First-principles data

## tetragonal lanthanum oxyfluoride (P4/nmm)
r²SCAN results
C11: 187 GPa
C12: 95.8 GPa
C13: 68.6 GPa
C33: 193 GPa
C44: 40.6 GPa
C66: 76.0 GPa

## TiRhIrCu (Pmmm)
r²SCAN results
C44: 141 GPa
C55: 138 GPa
C66: 132 GPa

## LaRuSn2 (Cmcm)
r²SCAN results
C44: 44.2 GPa
C55: 76.3 GPa
C66: 32.6 GPa

## NiSiSe3 (C2/m)
r2SCAN+rVV10 results
C44: 20.2 GPa
C55: 6.2 GPa
C66: 8.8 GPa
C15: 1.8 GPa
C25: -1.6 GPa
C35: -2.7 GPa

## Pb3FeF9·H2O (P-1)
r2SCAN+U results
C45: -4.3 GPa
C46: -0.4 GPa
C56: 4.5 GPa

## Bi2O2(SO4) (C2/c)
r²SCAN results
C44: 59.6 GPa
C55: 39.7 GPa
C66: 40.8 GPa
C15: -8.6 GPa
C25: 2.6 GPa
C35: 2.6 GPa

## BaIrGe2 (Cmcm)
r²SCAN results
C44: 25.7 GPa
C55: 62.1 GPa
C66: 3.8 GPa

## Ti2V4Al3C3 (C2/c)
r²SCAN results
C46: -0.1 GPa